Al1 Pd15 Sn4 in P4/mmm
functional: DFT (r2SCAN)
average interband ε₂ between 800 and 2500 nm: 43

Ba1 Ni1 Pd1 Sn2 in I-4m2
functional: DFT (r2SCAN)
average interband ε₂ between 800 and 2500 nm: 18

Sb2 Sc5 Si2 in Cmce
functional: DFT (r2SCAN)
average interband ε₂ between 800 and 2500 nm: 20

Cu1 Pd4 Ti1 in C2/m
functional: DFT (r2SCAN)
average interband ε₂ between 800 and 2500 nm: 36

Ni1 Te1 V1 in P-3m1
functional: r²SCAN+rVV10
average interband ε₂ between 800 and 2500 nm: 20

Sc1 Zn12 in I4/mmm
functional: DFT (r2SCAN)
average interband ε₂ between 800 and 2500 nm: 44

B6 Mg2 Nb1 in P6/mmm
functional: DFT (r2SCAN)
average interband ε₂ between 800 and 2500 nm: 7.4

Cr1 Ru4 V3 in Pmmm
functional: DFT (r2SCAN)
average interband ε₂ between 800 and 2500 nm: 48

Au2 C1 N1 Nb4 in P-3m1
functional: DFT (r2SCAN)
average interband ε₂ between 800 and 2500 nm: 28

Nb2B in I4/mcm
functional: DFT (r2SCAN)
average interband ε₂ between 800 and 2500 nm: 39

Sr2LaSb2 in P-3m1
functional: r²SCAN+rVV10
average interband ε₂ between 800 and 2500 nm: 4.9

Al2 Co1 Rh1 in P4/mmm
functional: DFT (r2SCAN)
average interband ε₂ between 800 and 2500 nm: 26

LuAgSn in P-62m
functional: DFT (r2SCAN)
average interband ε₂ between 800 and 2500 nm: 20

Sc3AlN in Cmmm
functional: DFT (r2SCAN)
average interband ε₂ between 800 and 2500 nm: 20

Al1 Si3 Zr2 in Amm2
functional: DFT (r2SCAN)
average interband ε₂ between 800 and 2500 nm: 27

Mg2Pd8P in P4/mmm
functional: DFT (r2SCAN)
average interband ε₂ between 800 and 2500 nm: 32

La1 Te4 Y2 in Cmcm
functional: r²SCAN+rVV10
average interband ε₂ between 800 and 2500 nm: 6.4

Fe1 Hf2 Mn1 in P4/mmm
functional: DFT (r2SCAN)
average interband ε₂ between 800 and 2500 nm: 22

In1 Rh3 Y2 in P-3m1
functional: DFT (r2SCAN)
average interband ε₂ between 800 and 2500 nm: 44

Co1 Fe1 La2 in R3m
functional: r²SCAN+rVV10
average interband ε₂ between 800 and 2500 nm: 31

La2TaIr3Si4 in P-4m2
functional: DFT (r2SCAN)
average interband ε₂ between 800 and 2500 nm: 31

La2Co2SnSi in P4mm
functional: DFT (r2SCAN)
average interband ε₂ between 800 and 2500 nm: 21

C3 Nb2 Ta2 in C2/m
functional: DFT (r2SCAN)
average interband ε₂ between 800 and 2500 nm: 31

Bi2 Ga1 Pd3 in Cmc21
functional: DFT (r2SCAN)
average interband ε₂ between 800 and 2500 nm: 63

PdAu3Ga2 in C2/m
functional: DFT (r2SCAN)
average interband ε₂ between 800 and 2500 nm: 51

Au8In2Sb in C2/m
functional: DFT (r2SCAN)
average interband ε₂ between 800 and 2500 nm: 59

Ga3 Mg3 Pd2 Ru1 in P-62m
functional: DFT (r2SCAN)
average interband ε₂ between 800 and 2500 nm: 58

Hg1 Mg2 Pd3 in Cmmm
functional: DFT (r2SCAN)
average interband ε₂ between 800 and 2500 nm: 33

Ge1 Hf1 Zr1 in I4/mmm
functional: DFT (r2SCAN)
average interband ε₂ between 800 and 2500 nm: 30

Pt1 Sc2 Si2 in P4/mbm
functional: DFT (r2SCAN)
average interband ε₂ between 800 and 2500 nm: 18

Nb1 Si6 V2 in C222
functional: DFT (r2SCAN)
average interband ε₂ between 800 and 2500 nm: 16

Ag2 Au3 Sb1 in Cmmm
functional: DFT (r2SCAN)
average interband ε₂ between 800 and 2500 nm: 42